First-principles data

crystal  space group  theory  result
Cr4OF11  P1  r2SCAN+U  magnetisation 0.70 T
MnHfV<sub>2</sub>O<sub>6</sub>  No. 1  r2SCAN+U  volume 11 Å³ per atom
Tl2CuCl3F  Cmmm  r²SCAN  electron mass (along c) 3.4 m_e; electron mass (along b) 17 m_e
NiP<sub>4</sub>O<sub>12</sub>  No. 15  HSE  sizes of the largest moments within atomic spheres (Ni) 0.98 μB; sizes of the largest moments within atomic spheres (O) 0.36 μB
Ba<sub>2</sub>Rh<sub>4</sub>InSn  No. 164  r²SCAN  elastic constant (C11) 168 GPa; elastic constant (C12) 83.7 GPa; elastic constant (C13) 24.1 GPa; elastic constant (C33) 89.8 GPa; elastic constant (C44) 10.9 GPa; elastic constant (C14) -2.0 GPa
Ba2Au4InSi3  P-4m2  r²SCAN  formation energy -0.5 eV per atom
Ca<sub>2</sub>N<sub>2</sub>S  No. 15  r²SCAN  volume 17 Å³ per atom
Ba2Rh5Sn4  Fmmm  r²SCAN  formation energy -0.6 eV per atom